First-principles data

Ni<sub>6</sub>PtFe [Fm-3m], -4.5% strain along [111], no Poisson relaxation / PBEsol / calculated E<sub>gap</sub> 0.0 eV
Sr2TaSnO6 [Fm-3m] / PBE / D(E) averaged from about 0.2 eV below to about 0.2 eV above E<sub>F</sub> 0.199 states/eV per atom
Na3LiNb4O12 [C2], +0.75% biaxial strain in the (001) plane / PET-MAD-S 1.6 (machine-learned potential) / atomic volume 14 A^3/atom
SnO [Pmn2<sub>1</sub>], +2% strain along [001], no Poisson relaxation / rSCAN / CBM effective mass 0.33 m₀
GeBiSbTe4 [C2/m], +1% biaxial strain in the (010) plane, other dimensions held / r²SCAN / elastic strain energy 2.031 meV/atom / mean in-plane stress (negative in compression) 1.043 GPa
Ta<sub>2</sub>Zr<sub>2</sub>Si<sub>3</sub>Ge [Pm] / PET-MAD-S 1.6 (machine-learned potential) / atomic volume 17 A^3/atom
PbH<sub>4</sub> [Cmcm] / HSEsol / calculated E<sub>gap</sub> 0.0 eV
MoTaN<sub>2</sub> [P-6m2] / PBEsol / atomic volume 10 A^3/atom
CuAu-I ordered In<sub>0.5</sub>Ga<sub>0.5</sub>As, uniaxial strain ε = +1% along [110] / PBEsol / atomic volume 25 A^3/atom
Pt / PBEsol+SOC / D(E) averaged from about 0.2 eV below to about 0.2 eV above E<sub>F</sub> 1.586 states/eV per atom / average Fermi velocity 4.049 10⁵ m/s
MgPbSSe [Pm], 4 GPa / rev-vdW-DF2 / calculated E<sub>gap</sub> 0.0 eV
monoclinic SnGeTi4O12 [C2] / LAK (remark: doubtful: it includes the strain energy of another functional's geometry) / E<sub>form</sub> -2.7 eV per atom